{"formula": "CH3C(O)CHC(O)O* dissociation to CH3C(O)CHCO* + O* at the (111) surface of copper", "xc": "RPBE//rev-vdW-DF2", "forward barrier Ea,fwd, referenced to the adsorbed reactant [eV]": 0.87}
{"formula": "reaction Rh(acac)* → Rh(CH3C(O)CHC(CH2)O)* + H* on Rh(111)", "case": "acac: acetylacetonate", "xc": "r2SCAN+rVV10//rev-vdW-DF2", "remark": "the same calculation in rev-vdW-DF2 missed its lab check; the slab's lower magnetic state isn't used", "forward barrier Ea,fwd, referenced to the adsorbed reactant [eV]": 0.29}